DFT results

r²SCAN gives Al diffusion along the Σ9 (221)[1-10] STGB in fcc Ir (remark: this method missed its lab check) an energy of the segregated solute minus that at its most stable site in bulk Ir of -0.15 eV.
RPBE gives Ag diffusion along the coincidence interface between Ir (111) and the O-terminated (0001) face of α-quartz SiO$_{2}$ (matched at 13:4 surface cells, rotated by 13.9°, SiO2 strained by -0.4% and -0.4%) (remark: the same calculation in r2SCAN missed its lab check; an idealized interface) an energy of the segregated solute minus that at its most stable site in bulk Ir of -1.72 eV.
GGA-PBEsol predicts that N diffusion along the coincidence interface of Ir(111) with Ti-terminated TiN(111) (matched at 16:13 surface cells, rotated by 13.9°, TiN strained by 0.8% and 0.8%) (remark: the same calculation in r2SCAN missed its lab check; an idealized interface) has an energy of the segregated solute minus that at its most stable site in bulk Ir of -2.82 eV.
r2SCAN+rVV10 predicts that O diffusion along the coincidence interface of Ir(111) with two sheets of graphene (matched at 13:16 surface cells, rotated by 13.9°, graphene strained by -0.5% and -0.5%) (remark: the same calculation in r2SCAN missed its lab check; an idealized interface) has an energy of the segregated solute minus that at its most stable site in bulk Ir of -3.70 eV.